Computed values

Calculations on Cr migration by the vacancy mechanism in TaSi2 (P6222) (on Ta's site, paired with a vacancy of Ta, rich limits set by the pure elements or spontaneous vacancies, ignoring other compounds) with optB86b-vdW on r2SCAN geometries (remark: the same calculation in r2SCAN missed its lab check; an upper bound; a lower path may be missing; diffusion in real samples may be far faster) yield an activation energy of diffusion with equilibrium vacancies (Ta-rich) of 8.62 eV and an activation energy of diffusion with equilibrium vacancies (Si-rich) of 7.25 eV.
Calculations on a surface Ir atom (bonded to 9 Ir, and to Cl and W of the adsorbate; 0.1 Å above the adsorbate-free surface's top heavy atom) beside the adsorbed product of the step WCl5 → WCl4* + Cl* on Ir(111) (clean surface) (adsorbed at an areal density of 0.98/nm²) with r2SCAN+rVV10 (remark: the product may have lower forms) yield a shortest bond length Ir-Ir of 2.65 Å, a longest bond length Ir-Ir of 2.82 Å, a bond length Ir-Cl (to the adsorbate) of 2.45 Å and a bond length Ir-W (to the adsorbate) of 2.77 Å.